compound & symmetry & theory & result \\
\hline
monoclinic MgCd$_{3}$Zn$_{4}$O$_{8}$ & Pm, #6 & DFT-PBE & mean electron mass 0.12 electron masses \\
trigonal PbZn$_{5}$Se$_{6}$ & P3m1, #156 & DFT-PBE & energy of formation -0.62 eV per atom \\